When the gas-phase ligand exchange ScHCl2 + AlH3 → ScH2Cl + AlH2Cl is calculated with ωB97X-D3(BJ), the interatomic distance R(Sc-H) of the newly created bond in the first product is 1.81 Å, the Mayer bond order (MBO) of the newly formed Sc–H bond in the first product is 0.96, the Hirshfeld stockholder charge on the first product's scandium atom is 0.72 e, the length of the new aluminum–chlorine bond in the second reaction product is 2.10 Å, the Mayer bond order (MBO) of the newly formed Al–Cl bond in the second product is 1.18 and the q<sub>Hirshfeld</sub>(Al) in product 2 is 0.52 e.